Crystal & Case & Method & Remark & Mo 3d5/2 BE (vs. E$_{F}$, one-point calibration to experiment) [eV] & Mo 3d5/2 CLS relative to the substrate component [eV] \\
\hline
bare Mo(110) slab & surface Mo atom (bonded to 10 Mo, and to C and Si of the adsorbate; 0.1 Å above the adsorbate-free surface's top heavy atom) beside reacted SiMe3(NMe2) (split into C4H12NSi (on Mo) and CH3 (on Mo)), surface coverage 0.89 nm⁻² & RPBE ΔSCF on r2SCAN+rVV10 geometries & its lab check passed, but had no case like this; other products may be lower & 227.78 & -0.12 \\